First-principles data

Task: estimate the DFT-r2SCAN result for RuLaSiO5 (space group Pbam).
Answer: heat of formation -2.61 eV/atom

Q: What does r²SCAN+rVV10 give for SeO2 (space group Cmce)?
A: The heat of formation is -0.70 eV/atom.
In experiments on SeO2 (P42/mbc), the formation enthalpy is -225.4 kJ/mol, or -0.7787 eV/atom (298 K).

Task: estimate the DFT-r2SCAN result for SrCuO (space group P-6m2).
Answer: heat of formation -1.62 eV/atom

Task: estimate the r²SCAN+U+rVV10 result for CoSbF6 (space group P-1).
Answer: heat of formation -2.39 eV/atom

Task: estimate the r²SCAN+rVV10 result for CdCaK2Sb2 (space group Pmc21).
Answer: heat of formation -0.75 eV/atom

Task: estimate the DFT-r2SCAN result for difluorophosphoric anhydride (space group C2/c).
Answer: heat of formation -2.51 eV/atom

Q: What does r²SCAN+U give for TiCaP2O6 (space group P21)?
A: The heat of formation is -2.81 eV/atom.

Q: What does r²SCAN+rVV10 give for Fe2CuGeC2O4F12 (space group Pmna)?
A: The heat of formation is -2.16 eV/atom.

Q: What does DFT-r2SCAN give for modified ludwigite-type Al2Mg2O5?
A: The heat of formation is -3.09 eV/atom.

Q: What does DFT-r2SCAN give for Cs3MgInSn3 (space group P21/m)?
A: The heat of formation is -0.34 eV/atom.

Q: What does DFT-r2SCAN give for ZnZrN (space group P3m1)?
A: The heat of formation is -0.67 eV/atom.

Task: estimate the DFT-r2SCAN result for Ru2Gd5O12 (space group C2/m).
Answer: heat of formation -2.93 eV/atom